{"formula": "⅔ P + ⅓ Cl on Ge(111) at +0.5% strain", "xc": "VASP (PBE)", "remark": "counted from the hydrogen-terminated face", "induced surface stress [N/m]": 2.95}
{"formula": "GaRhF6", "sg": "R-3", "xc": "DFT (r2SCAN)", "volume [Å^3/atom]": 11.6}
{"formula": "IK3Sb", "sg": "C2/m, No. 12", "xc": "r²SCAN+rVV10", "volumetric mass density [g cm⁻³]": 2.78, "decomposition energy ΔEd (compound minus competing phases) [meV atom⁻¹]": 71, "cohesive energy of the solid [eV per atom]": 2.35}
{"formula": "B(CH3)2(SCH3) precursor at a process temperature of 450 °C", "xc": "PySCF (B3LYP, small basis)", "oxide-surface transition-state energy [eV]": 0.59, "surface reaction energy on oxide [eV]": -0.46, "log₁₀ of the exposure P·t required to coat the hole, in Pa·s": 6.84}